## Sr2Zn2Ga3 [C2/m]
DFT (r2SCAN) results
shear modulus G: 22.7 GPa
elastic modulus (E): 58.0 GPa
Poisson's ratio: 0.28
calculated density: 5.02 g/cm^3
B: 42.5 GPa
A^U: 0.93

## Ba2SrWO6 [P21/c]
DFT (r2SCAN) results
shear modulus G: 38.0 GPa
elastic modulus (E): 103 GPa
Poisson's ratio: 0.35
calculated density: 6.73 g/cm^3
B: 112 GPa
A^U: 0.88

## ZrFe5Al7 [Imm2]
DFT (r2SCAN) results
shear modulus G: 91.1 GPa
elastic modulus (E): 221 GPa
Poisson's ratio: 0.21
calculated density: 5.10 g/cm^3
B: 128 GPa
A^U: 0.41

## RuPd3As2 [Ibam]
DFT (r2SCAN) results
shear modulus G: 28.5 GPa
elastic modulus (E): 80.3 GPa
Poisson's ratio: 0.41
calculated density: 9.93 g/cm^3
B: 145 GPa
A^U: 5.0